Calculated properties

At the DFT (PBEsol) level, monoclinic InGa$_2$BN$_4$ (Cm) shows a shortest B nearest-neighbour distance of 1.569 angstrom and a longest B–X distance (X = first-shell neighbor) of 1.804 angstrom. At the DFT (PBE) level, monoclinic iron cobalt boride FeCo$_3$B$_4$ (Pm) shows a shortest B nearest-neighbour distance of 1.828 angstrom and a longest B–X distance (X = first-shell neighbor) of 1.833 angstrom. According to r2SCAN+D3(BJ), monoclinic AlB$_7$N$_8$ (Cm) has a shortest B nearest-neighbour distance of 1.387 angstrom and a longest B–X distance (X = first-shell neighbor) of 1.505 angstrom. At the PBE+D3(BJ) level, monoclinic GaAl$_2$B$_3$N$_6$ (Cm) shows a shortest B nearest-neighbour distance of 1.448 angstrom and a longest B–X distance (X = first-shell neighbor) of 1.562 angstrom. According to DFT (PBEsol), monoclinic tungsten chromium boride WCrB$_8$ (C2/m) has a shortest B nearest-neighbour distance of 1.743 angstrom and a longest B–X distance (X = first-shell neighbor) of 2.303 angstrom. According to DFT (PBE), monoclinic iron cobalt nickel boride FeCoNi$_2$B$_4$ (Pm) has a shortest B nearest-neighbour distance of 1.788 angstrom and a longest B–X distance (X = first-shell neighbor) of 1.815 angstrom. According to rev-vdW-DF2, AlBP2 (C2/m) has a shortest B nearest-neighbour distance of 1.931 angstrom and a longest B–X distance (X = first-shell neighbor) of 2.195 angstrom. At the r2SCAN+D3(BJ) level, AlB3N4 (C2/m) shows a shortest B nearest-neighbour distance of 1.391 angstrom and a longest B–X distance (X = first-shell neighbor) of 1.503 angstrom. According to DFT (PBE), monoclinic Ga$_2$AlBAs$_4$ (Pm) has a shortest B nearest-neighbour distance of 2.113 angstrom and a longest B–X distance (X = first-shell neighbor) of 2.253 angstrom. At the r2SCAN meta-GGA level, trigonal Nb$_5$MoC$_3$B$_3$ (P3m1) (remark: doubtful) shows a shortest B nearest-neighbour distance of 2.044 angstrom.